First-principles data

orthorhombic Al3Cu2Ir (space group Cmmm) by DFT-PBEsol -> longitudinal sound speed in the polycrystalline material 5.505 km s⁻¹, transverse sound velocity vt of the polycrystalline aggregate 2.802 km s⁻¹, Debye temperature (elastic) 397.1 K